Computed values

Formula & System & Theory & Remark & Shortest interfacial O-Mo bond, adsorbate O to substrate Mo [Å] & Shortest interfacial Ru-O bond, adsorbate Ru to substrate O [Å] & Maximum change in Ru–O bond length upon adsorption [Å] & Maximum change in C–O bond length upon adsorption [Å] & Largest C-C bond length change upon adsorption [Å] \\
\hline
Ru(acac)3 adsorbed on Mo(110), with half a layer of O in threefold hollows (2×1) & adsorbed without dissociation, 0.55/nm² & r2SCAN+rVV10 & partly dissociated, with a bond stretched by over 18% & 2.21 & 2.08 & 1.451 & 0.048 & -0.022 \\